| crystal | space group | system | theory | remark | result | lab value |
|---|---|---|---|---|---|---|
| monoclinic NbTaCa₄N₆ | #5 | - | r²SCAN | without LO-TO splitting | ω_max(Γ) 657 1/cm | - |
| cubic AlCoCuTi | #216 | constrained to the TiIrCoAl lattice | PET-OMat-S (machine-learned potential) | without LO-TO splitting | ω_max(Γ) 282 1/cm | - |
| triclinic Ag₃CuSi₂Se₆ | #1 | - | PET-OMat-S (machine-learned potential) | - | E_form -0.26 eV atom⁻¹ | - |
| hexagonal CuPt₂ | #194 | - | LDA+SOC | - | D(E) averaged from about 0.2 eV below to about 0.2 eV above EF 0.903 states/eV per atom | - |
| tetragonal AgPdHfSi₂ | #119 | constrained to the HfPdCuSi₂ lattice | r²SCAN-L | - | D(E) averaged from about 0.2 eV below to about 0.2 eV above EF 0.280 states/eV per atom | - |
| Ti2CN | P-3m1 | - | HSE | - | D(E) averaged from about 0.4 eV below to about 0.4 eV above EF 0.216 states/eV per atom | - |
| trigonal Hf₃SSe₄Te | #156 | uniaxial strain ε = +1% along [11-20] | r²SCAN+D3(BJ) | - | lowest zone-center optical phonon frequency (negative if imaginary) 17.15 1/cm | - |
| rhombohedral ZnGeAs₂ | #160 | - | PET-OMat-S (machine-learned potential) | - | E_form -0.10 eV atom⁻¹ | ZnGeAs2 (I-42d): formation enthalpy = -73.2 kJ/mol |
| RhAlBr6 | C2 | - | r²SCAN | doubtful: it includes the strain energy of another functional's geometry | E_form -1.06 eV atom⁻¹ | - |
| monoclinic PdPtS₄ | #14 | - | rVV10 | - | E_form -0.39 eV atom⁻¹ | - |
| orthorhombic AlLa₂Te | #63 | constrained to the La₂InTe lattice | r²SCAN | - | D(E) averaged from about 0.2 eV below to about 0.2 eV above EF 0.686 states/eV per atom | - |
| monoclinic Sn₂Si | #12 | - | TM | - | computed bandgap energy 0.00 eV | - |
| tetragonal ZnHg₂CdTe₄ | #82 | - | HSE | - | computed lowest direct bandgap 0.814 eV; hole eff. mass (directional harmonic avg.) 0.137 m₀ | - |
| tetragonal BeBa₂N₂ | #139 | - | GW (G0W0 from PBE) | - | computed bandgap energy 1.57 eV | - |
| triclinic InAl₃P₂AsSb | #1 | - | HSE | - | computed bandgap energy 1.79 eV | - |
| hexagonal Al₃MnTiHf₂ | #183 | uniaxial strain ε = -2% along [11-20] | r²SCAN+rVV10 | doubtful | D(E) averaged from about 0.2 eV below to about 0.2 eV above EF 0.496 states/eV per atom; degree of spin polarisation around EF 42.35 %; maximum local spin moment 3.360 Bohr magnetons; strain energy 4.293 meV atom⁻¹; stress along the uniaxial loading direction (positive for tension) -3.963 GPa | - |